Calculated properties

r²SCAN+rVV10 with HSE06 band edges run on cubic gallium nitride (110)/yttrium scandate (100) junction finished: valence offset (film less substrate) = 1.52 eV, conduction offset (film less substrate) = -1.78 eV
r²SCAN+rVV10 run on potassium bromide (100)/hexagonal molybdenum ditelluride (0001) junction finished: work of separation = 0.215 J/m², shortest distance across = 3.73 Å, interface dipole = -0.266 eV
r²SCAN+rVV10 with HSE06 band edges run on beryllium fluoride (10-10)/scandium aluminate (110) junction finished: valence offset (film less substrate) = -2.80 eV, conduction offset (film less substrate) = 1.73 eV
r²SCAN+rVV10 run on magnesium iodide (0001)/lanthanum oxyselenide (0001) junction finished: work of separation = 0.307 J/m², shortest distance across = 3.66 Å, interface dipole = -0.291 eV